According to G0W0@r2SCAN + r2SCAN relaxation energies, a C interstitial in wurtzite GaN (P6_3mc) (remark: a lower state may be missing; the host's gap may be too narrow; not converged with the cell's size; not checked against measurements) has a (+2/+1) thermodynamic transition level above the valence band edge of 1.66 eV.

According to r2SCAN (VASP), Pd_Ru at the ISF on the (111) plane in cubic Ru (Fm-3m) (remark: this method missed its lab check) has a Δγ per 1% of sites (dilute random solution estimate) of 22.6 mJ/m².

At the r2SCAN + T-matrix and Boltzmann transport level, a Fe interstitial in rhombohedral GaInZnO4 (R3m) (ordered cell, q = +3, 5 unpaired spins, no phonon-electron scattering, n_def = 1e20 cm⁻³, isotropic average) (remark: this method missed its lab check on dopants that give free carriers; the defect's scattering is probably a little low; leaves out scattering by the defect's spin or reorientation; the real, disordered material conducts heat much less well) shows a κL (300 K, massless defect, IFC perturbation only) of 16.8 W/m·K.

At the PBEsol on HSE06 geometries level, a Cu interstitial in quartz (SiO2) (P3_221) (charge +2, spin 1/2, about C1 symmetry, nucleus: O with 2 Si at 1.63 to 1.67 Å, 2.4 Å from the atom with the most spin) (remark: the sign means little, as η is near 1) shows a nuclear quadrupole coupling constant of ¹⁷O of -4.46 MHz.

According to r2SCAN+rVV10, one Mo atom adsorbed on the Cu(110) slab with an applied equibiaxial tensile strain of 1.5% (remark: the adatom is metastable, as it's lower once it enters or rearranges the surface) has an adatom–surface-atom exchange energy of -0.421 eV.

According to DD-RSH-CAM, a Ru-on-As substitution in monoclinic As2Te3 (Wyckoff letter i, multiplicity 4, bonded to 6 Te, mean bond length 2.87 Å) (remark: a further charge may be stable; this method missed its lab check) has a most positive stable charge state of 0.00 e and a q_min (lowest stable charge state) of -1 e.

According to ωB97M-V//PBE0-D3(BJ), the gas-phase reaction ZnMe(NHMe) → ZnHMe + HN=CH2 (remark: not checked against measurements) has an enthalpy of activation at 298 K (one step) of 177.8 kJ mol⁻¹, a one-step activation free energy at 298 K and 1 bar of 183 kJ mol⁻¹, a one-step activation free energy at 500 K and 1 bar of 186 kJ mol⁻¹ and a one-step activation free energy at 700 K and 1 bar of 188 kJ mol⁻¹.

At the RPBE//rev-vdW-DF2 level, the reaction Ti(CH3CH(CH3)O)2* → Ti(CH3CH(CH3)O)(CH3C(CH3)O)* + H* on Si-terminated C49-TiSi2(021) (axes a < c < b) (remark: this method puts whole depositions too far uphill; the surface itself rearranges) shows a reaction energy at infinite separation of the adsorbed species of -0.18 eV.

According to B2GP-PLYP-D3(BJ)//ωB97X-D3(BJ), gaseous Hf(NEtMe) (name: (ethylmethylamido)hafnium) (remark: not checked against measurements; spin-contaminated) has a vertical IE of 5.92 eV.

At the HISS level, a H interstitial complexed with a H interstitial in monoclinic HfO2 (P2_1/c) (total magnetic moment 1 μB for q = -1 and 0 μB for q = -2, metastable configuration at q = -1) (remark: one charge is never the lowest (negative U); it has rearranged away from the named sites; the pair isn't bound at some charges; the host also self-traps holes; such values missed their lab check) shows a vertical emission energy for radiative capture of a hole by the defect in charge state -2 of 1.57 eV and an E_opt (vertical), hole photoionization to the valence band from charge -1 of 5.55 eV.

At the r2SCAN meta-GGA level, a Ga atom (bonded to 4 O; 2.36 Å from the defect) at interstitial H (charge -1; as a hydroxyl; nearest metals Ga at 2.4 Å, Ga at 2.5 Å, Ga at 2.5 Å, Ga at 2.6 Å and Ga at 2.9 Å) in amorphous Ga2O3 (remark: such values missed their lab check; a learned potential made the glass; metals trap two of the electrons, and in HSE06 such forms are almost never as stable as charge +1) shows a ⁷¹Ga NMR quadrupolar coupling parameter C_Q of -12.0 MHz and an EFG asymmetry parameter η of 0.52.

According to rev-vdW-DF2, the sublimation 1/2 Al2(NMe2)4(Me)2(s) → AlC5H15N2(g) (hypothetical molecular solid isotypic with the gallium analogue, ordered approximant of a disordered crystal, P21/c, Z(primitive) = 4) (remark: this method missed its lab check on differences between like compounds; this functional's sublimation energies depend on the pseudopotentials) has a sublimation energy excluding zero-point and thermal contributions of 156.4 kJ mol⁻¹ and a molar enthalpy of sublimation at T = 298 K, taken as the electronic sublimation energy minus 2RT of 151.5 kJ mol⁻¹.

According to scalar-relativistic LDA, a free pair of neutral boron atoms (lowest potential curve found, separated-atom asymptote set to zero) (remark: not checked against measurements) has a pair potential V(r) at r = 0.25 Å of 440.6 eV, a pair potential V(r) at r = 0.3 Å of 294.1 eV, a pair potential V(r) at r = 0.35 Å of 203.1 eV, a pair potential V(r) at r = 0.4 Å of 144.9 eV, a pair potential V(r) at r = 0.45 Å of 106.7 eV and a pair potential V(r) at r = 0.5 Å of 80.88 eV.

According to rev-vdW-DF2, SiF4 adsorbed on Mo(110)-(2×1)-O with 0.5 ML O in threefold hollows (molecular adsorption, coverage 0.89 nm⁻²) (remark: partly dissociated, with a bond stretched by over 18%; at best metastable, as a reacted form is lower in r2SCAN+rVV10) has a shortest Si-O bond length between adsorbate and surface of 1.73 Å.

According to HISS, an O vacancy near the interface of SiO2 on Si(111) (2.2 Å into the amorphous SiO2 from interface 2, at a site bonded to 2 Si, Fermi level at the VBM of Si, against O2 molecules) (remark: one site in one model; probably a metastable form; not checked against measurements) has an E_form(q = +2) of 5.90 eV and an E_form(q = +1) of 6.73 eV.

According to RPBE, a Ge dangling bond back-bonded to three Ge atoms near the SiO2/Ge(001) interface (1.1 Å into the Ge from interface 2, total charge 0, reaction: Ge• + H2 → Ge-H + H) (remark: one path at one site in one model; the end was held apart, and is no minimum; a doubtful saddle; no saddle lies above both ends; not checked against measurements) has a barrier height for the reverse reaction of 0.00 eV.

According to PBEsol on rescaled r2SCAN geometries, oxygen trapped by the nickel vacancy in orthorhombic Ni2Si (Pnma) (energetically preferred site on the nickel sublattice, oxygen adjacent to 2 Si and 2 Ni) (remark: not checked against measurements; includes the vacancy's move to another kind of site) has an interstitial O–vacancy binding energy without zero-point correction (positive = attractive) of 1.01 eV and an O–vacancy binding energy (relative to interstitial O, positive for attraction, with r2SCAN ZPE correction) of 1.01 eV.

At the RPBE level, diffusion of the Sc vacancy along the metastable form of the coincidence interface of Al3Sc(111) with N-terminated wurtzite AlN(000-1) (near-coincidence 4:13 cell, rotated through 13.9°, AlN layer under 3.2% and 3.2% in-plane strain) (remark: the same calculation in r2SCAN missed its lab check; an idealized interface; the clean interface may be only metastable) shows an E_segr vs the same defect in bulk Al3Sc (<0 = bound) of -1.06 eV.

At the r2SCAN-D4/SMD//B3LYP-D4 level, the Si–N bond-breaking reaction of Si(NHSiH3)2(OH)-NHSiH3 (a cluster representing silicon nitride) with HF and H3PO4 in water (associative route in 1 M pre-associated etchant with 3 extra explicit solvent waters) (remark: this method missed its lab check; another path, with a much lower barrier, may be taken instead; ωB97M-V's Si-N barriers are far below those from measured etch rates) shows an effective activation Gibbs energy at 25 °C (maximum rise above the lowest preceding minimum, reactants and off-path minima included) of 83.8 kJ mol⁻¹ and a log10(k_Eyring/s⁻¹) per bond at 25 °C with 1 mol/L pre-associated etchant of -1.9.

At the LC-ωPBE-D3(BJ)/SMD//B3LYP-D4 with no outer waters level, the aqueous conversion of [Fe(NH2OH)(H2O)5]³⁺ (octahedral, sextet, ligand bound by 1 O on N, protonated at amine N) to [Fe(NH2OH)(H2O)6]³⁺ (capped octahedral, sextet, ligand bound by 1 O on N, protonated at amine N) (balanced by liquid water; ligand, in any protonation state: hydroxylamine) (remark: not checked against measurements) shows a standard Gibbs energy change (ΔG°, 25 °C) of 51.4 kJ mol⁻¹.

At the transition-state theory on HSE06-D3(BJ)//r2SCAN+rVV10 level, the reaction [C2H3O2]* + MoO2(acac)2 → acac* + [C2H3O2]MoO2(acac) (MoO2(acac)2 = bis(acetylacetonato)dioxomolybdenum) at a full inhibitor layer of acetic acid (bound by AcOH + NH2* → C2H3O2* + NH3; 4.3 per nm²), less one molecule per cell, on amorphous Si3N4 surface with 4.3 NH2 nm⁻² and 4.3 NH nm⁻² (1.16 nm² surface unit cell, gas-phase pressure of 10 Pa) (remark: not checked against measurements; a higher saddle may lie on the way; a structure isn't fully relaxed; crowded by its periodic images; from a constrained structure, not a true saddle; its edge-sharing tetrahedra may be unusually reactive; one patch of a glass that a learned potential made; the slab has a lower form; with estimated vibrations) shows a log10 of the first-order rate constant for reaction of the adsorbed species, in s⁻¹, at 250 °C of -24.1.

At the ωB97M-V//ωB97X-D3(BJ) level, MoF4(NCO)⁻ formation by gas-phase elimination of atomic F from MoF5(NCO)⁻ (remark: not checked against measurements; far from the other functionals; a structure keeps a stray imaginary mode) shows an E_diss at 0 K of 4.13 eV.

At the rev-vdW-DF2//r2SCAN+rVV10 level, the reaction Ti(NMe2)4 → Ti(NMe2)3* + NMe2* (dissociative adsorption) on bare Si(100)-p(2×2), buckled-dimer reconstruction (slab model with a 1.18 nm² lateral cell) (remark: r2SCAN+rVV10 missed its lab check on barriers; a lower path may exist; crowded by its periodic images) shows an Ea from the adsorbed state of 0.20 eV, an apparent activation energy (TS relative to the separated reactants) of -2.86 eV and an activation energy for the back reaction of 0.53 eV.

According to PBE0-D3(BJ)//ωB97X-D3(BJ), the gas-phase dissociative electron attachment e⁻ + Al(NEt2) → Al + NEt2⁻ (remark: not checked against measurements) has a thermochemical threshold Eth(0 K) of 2.97 eV.

At the DD-PBE0 on r2SCAN geometries level, Mo interstitial in carbon-doped oxide (SiCOH) with CH3:Si = 2:3 (total charge 0, sample mean over the set of cells) (remark: not checked against measurements; the glass is a bond-switching model; a saddle is unconfirmed; an electronic state is unsure) shows an Em for migration 10 Å away from the lowest-energy site of 2.28 eV.

At the LAK on r2SCAN geometries level, an In atom (bonded to 6 O; to 5 O without the defect; 2.66 Å from the defect) at interstitial H (charge +1; as a hydroxyl; nearest metals In at 2.5 Å, In at 2.7 Å, In at 2.7 Å, In at 2.9 Å and In at 3.2 Å) in In-Ga-O in the amorphous phase (In:Ga at. ratio 3:1) (remark: such values missed their lab check, which had only other elements; a learned potential made the glass) shows a ¹¹⁵In quadrupolar coupling constant C_Q of 186 MHz.

At the ωB97M-V//ωB97X-D3(BJ) level, gaseous SiH3 (name: silyl radical) (remark: not checked against measurements) shows a vertical IE of 8.72 eV, a vertical electron affinity of 0.95 eV and a vertical detachment energy (VDE) of the anion of 1.90 eV.

At the DD-r2SCAN level, a Na-on-Al substitution in wurtzite AlN (most stable configuration of each charge state) (remark: not checked against measurements) shows a (-1/-2) thermodynamic transition level above the valence band edge of 2.40 eV, a pressure derivative of the (-1/-2) level position above the valence-band maximum of 3 meV/GPa and a d(EC − ET)/dp, -1/-2 level of 41 meV/GPa.

According to transition-state theory on rev-vdW-DF2//r2SCAN+rVV10, the etch step (*NH)2(*O)SiF + HF(g) + H2O(g) → (*NH)(*O)SiF2 + *NH2 + H2O(g) (HF breaking the Si-N back bond, with H2O as the proton's relay) on amorphous Si2N2O with 1.7 NH2, 3.4 OH and 3.4 NH per nm² (at the Si that starts bonded to F at 1.59, O at 1.64, N at 1.69 and N at 1.71 Å, whose 1.71 Å bond breaks, 1.18 nm² cell) (remark: r2SCAN+rVV10 missed its lab check on barriers; its edge-sharing tetrahedra may be unusually reactive; one patch of a glass that a learned potential made; one site of one small amorphous model; the surface is metastable, as it has a lower form) has a common logarithm of the rate coefficient in s⁻¹ for crossing the barrier from the adsorbed state at 25 °C of -0.6, a common logarithm of the rate coefficient in s⁻¹ for crossing the barrier from the adsorbed state at 250 °C of 4.5 and a common logarithm of the rate coefficient in s⁻¹ for crossing the barrier from the adsorbed state at 600 °C of 7.1.

According to B2GP-PLYP-D3(BJ)//ωB97X-D3(BJ), the gas-phase dissociative ionization e⁻ + InMe(hfac) → In(hfac) + CH3⁺ + 2 e⁻ (hfac: hexafluoroacetylacetonato) (remark: not checked against measurements) has a thermochemical threshold Eth(0 K) of 10.32 eV.

At the HSE06 hybrid DFT level, C interstitial within a freestanding 1T-SnS2 monolayer (remark: a charge is only barely stable) shows a maximum stable charge state of 2 e and a q_min (stable charge states) of -1 e.

According to HISS, an O₂Ge≡Ge• centre near the GeO2/Ge(001) interface, model 2 (1.1 Å into the amorphous GeO2 from interface 1, total charge 0, reaction: Ge• + H2 → Ge-H + H) (remark: one path at one site in one model; the products have a lower arrangement; not checked against measurements) has a barrier height for the reverse reaction of 0.02 eV and a reaction energy of 1.12 eV.